Simulation summary

compound  system  functional  remark  ionization potential [eV]
Bi₂SeTe₂  nanosheet, parallel-stacked bilayer, Te on top of Se  revPBE+D3(BJ)  doubtful  5.51
PtTe₂  nanosheet, double layer, interlayer rotation 180°, Te–Te eclipsed across the interface  DFT (r2SCAN)  -  4.74
SnSb₂Te₄  nanosheet, parallel-stacked bilayer, Te on top of Sb  DFT (LDA)  -  4.98
WSSe  nanosheet, 180°-twisted bilayer with S in the hollow position  PBE+D3(BJ)  doubtful  4.33